DFT results

r2SCAN+rVV10 predicts that PbCa4S5 in I4/m, no. 87 has a heat of formation of -2.1 eV/atom.

r²SCAN predicts that Hf5Hg4N4 in P6_3/mmc, no. 194 has a heat of formation of -1.2 eV/atom.

r²SCAN gives Pd2Ni7B8 in C2/m, no. 12 a heat of formation of -0.2 eV/atom.

r²SCAN predicts that Be2Ni4Ta3Si2 in Immm, no. 71 has a heat of formation of -0.5 eV/atom.

r²SCAN predicts that PtMgSr in P4/nmm, no. 129 has a heat of formation of -0.8 eV/atom.

r2SCAN+rVV10 predicts that CaAl2As2 in R-3m has a heat of formation of -0.8 eV/atom.

r2SCAN+rVV10 gives BeCO3 in P4122 a heat of formation of -2.1 eV/atom. Experimentally, BeCO3 (phase not stated) has a formation enthalpy of -234.6 kcal/mol (298 K).

r2SCANh predicts that I-copper tungsten sulfide has a heat of formation of -0.6 eV/atom.

r²SCAN gives Al4ScN5 in R3m, no. 160 a heat of formation of -1.6 eV/atom.

r²SCAN predicts that NbCr2O3 in P4/mmm, no. 123 has a heat of formation of -1.9 eV/atom.

r²SCAN gives Zr2CaLi2N4 in R-3m, no. 166 a heat of formation of -1.5 eV/atom.

r2SCAN+rVV10 gives Rb3Al2H3F6 in P63/m a heat of formation of -2.5 eV/atom.

HSE predicts that Ag15Ge2P15N32 in I-4 has a heat of formation of -0.1 eV/atom.

r²SCAN predicts that Ta2S3 in P6_3/mmc, no. 194 has a heat of formation of -1.1 eV/atom.

r²SCAN predicts that ZnPd5I in P4/mmm, no. 123 has a heat of formation of -0.2 eV/atom.

HSE06+D3 predicts that cadmium hydroxychloride (Cd(OH)Cl) in P6_3mc, no. 186 has a heat of formation of -1.2 eV/atom. Measurements on Cd(OH)Cl (P63mc) find a formation enthalpy of -119 kcal/mol (298 K).